First-principles data

Task: estimate the rev-vdW-DF2 result for HfPtSe4 [P-3m1].
Answer: formation enthalpy -0.86 eV per atom

Task: estimate the PBEsol result for chalcopyrite AgGaS2 [I-42d].
Answer: formation enthalpy -0.52 eV per atom
When it is measured, the formation enthalpy is -302.8 kJ/mol (298 K, EMF).